formula & symmetry & theory & result \\
\hline
Sn$_{2}$Pt$_{9}$Mg & P4/mmm, No. 123 & r²SCAN & formation energy from the elements -0.48 eV/atom \\
Al$_{5}$CuPdSr & Imm2, No. 44 & r²SCAN & Sr 4d PDOS at E$_{F}$ (states/eV/Sr atom) 0.28; Pd 4d PDOS at E$_{F}$ (states/eV/Pd atom) 0.13; Cu 3d PDOS at E$_{F}$ (states/eV/Cu atom) 0.064; Al 3p PDOS at E$_{F}$ (states/eV/Al atom) 0.24 \\
vanadium(IV) oxyfluoride (VOF$_{2}$) & P1, No. 1 & r2SCAN+U & conduction-band effective mass at 14° from [1$\bar{1}$0] 7.5 m_e; electron effective mass in a direction tilted 13 degrees from the perpendicular to the ab plane 12 m_e \\
C$_{16}$H$_{18}$O$_{2}$ & Fdd2, No. 43 & r²SCAN & r2SCAN gap without SOC 3.56 eV \\
AlGa$_{5}$Zn & P4/mmm, No. 123 & r²SCAN & mean Bader charge on zinc atoms 0.05 e; mean Bader charge on gallium atoms -0.15 e; mean Bader charge on aluminum atoms 0.69 e \\
Zn$_{5}$Pd$_{2}$Ir & I4/mmm, No. 139 & r²SCAN & Ir 5d PDOS at E$_{F}$ (states/eV/Ir atom) 0.38; Pd 4d PDOS at E$_{F}$ (states/eV/Pd atom) 0.14; Zn 3d PDOS at E$_{F}$ (states/eV/Zn atom) 0.008 \\
Pt$_{2}$MgSi$_{2}$ & C2/m, No. 12 & r²SCAN & DOS at E$_{F}$ with SOC 0.26 per eV per atom; cohesive energy including spin-orbit coupling 4.97 eV/atom \\
PrLaLi$_{2}$O$_{2}$Te$_{2}$ & P4mm, No. 99 & r²SCAN & VB1–VB2 splitting 0.00 eV \\
LaEuH5 & I41md & r²SCAN & plasma energy 1.06 eV; RMS Fermi velocity 1.19 ×10⁵ m/s; product of electrical resistivity ρ and carrier mean free path λ 82.0 ×10⁻¹⁶ Ω m²; ω$_{p}$,min 0.97 eV; largest principal value of ω$_{p}$ 1.11 eV; ρλ product along the best axis 76.6 ×10⁻¹⁶ Ω m² \\
ZnSiP & C2/m, No. 12 & r²SCAN & 450 nm reflectance 41 %; 550 nm reflectance 36 %; 633 nm reflectance 35 %; 650 nm reflectance 35 % \\
Ni3(PO4)2 & P-1 & r2SCAN+U & single-crystal elastic constant C11 167 GPa; single-crystal elastic constant C12 76.6 GPa; single-crystal elastic constant C13 71.9 GPa; single-crystal elastic constant C22 114 GPa; single-crystal elastic constant C23 72.9 GPa; single-crystal elastic constant C33 227 GPa \\
BiSb$_{2}$ & Cm, No. 8 & r2SCAN+rVV10 & real part of the dielectric constant at a wavelength of 633 nm -8.9; imaginary part of the dielectric constant at a wavelength of 633 nm 50 \\
Ba2Au4Ga3Si & P-4m2 & r²SCAN & width of the hyperbolic region 0.00 eV; average interband dielectric loss factor ε″ over the 800–2500 nm band 37 \\
Ag$_{3}$Te$_{2}$ & P$\bar{4}$2$_{1}$m, No. 113 & r2SCAN+rVV10 & formation energy from the elements -0.04 eV/atom \\
C$_{14}$H$_{24}$Cl$_{2}$N$_{4}$O$_{10}$ & P$\bar{1}$, No. 2 & r2SCAN+rVV10 & single-crystal elastic constant C11 64.9 GPa; single-crystal elastic constant C12 16.7 GPa; single-crystal elastic constant C13 10.9 GPa; single-crystal elastic constant C22 22.9 GPa; single-crystal elastic constant C23 11.8 GPa; single-crystal elastic constant C33 34.4 GPa \\
KLaSe2 & P63/mmc & r2SCAN+rVV10 & valence-band hole effective mass within the ab plane 2.1 m_e; effective mass of holes in the c direction 0.71 m_e \\
K2PtNp3O12 & R-3m & r2SCAN+U & electric field gradient V$_{zz}$ at K -0.057 ×10²¹ V/m²; potassium electric field gradient (EFG) asymmetry parameter 0.02; magnitude of the K quadrupole coupling constant 0.083 MHz; highest nuclear quadrupole resonance frequency of potassium 0.041 MHz \\
Hf6WBi2 & P-62m & r²SCAN & CIELAB lightness L* 77; a* coordinate in CIELAB color space 1; CIELAB b* 1; chroma C* 2 \\
Ru$_{2}$BaSi$_{2}$ & Fddd, No. 70 & r²SCAN & mean Ba Bader volume 25.0 Å^3; mean Ru Bader volume 22.4 Å^3; mean Si Bader volume 15.9 Å^3 \\
Cs$_{2}$SiSe$_{2}$S & C2/m, No. 12 & r2SCAN+rVV10 & incompressibility 17 GPa \\
PaGdTe$_{4}$ & Imm2, No. 44 & HSE06 & calculated bandgap 0.00 eV \\
CoAuTe2 & R-3m & r²SCAN & absolute value of the spin moment μ$_{S}$ at the Co site (SOC included) 0.16 Bohr magnetons; net spin moment μ$_{S}$ from a spin-orbit calculation 0.09 μB per formula unit \\
IrNiFeW & I$\bar{4}$m2, No. 119 & r²SCAN & electronic DOS at the Fermi energy 0.48 per eV per atom \\
IrRa$_{3}$O$_{6}$ & C2/m, No. 12 & r²SCAN & iridium 5d occupation number per atom 6.0; occupied Ir 5d band center relative to the valence band maximum -4.80 eV; oxygen 2p occupation number per atom 5.1; occupied O 2p band center relative to the valence band maximum -2.41 eV \\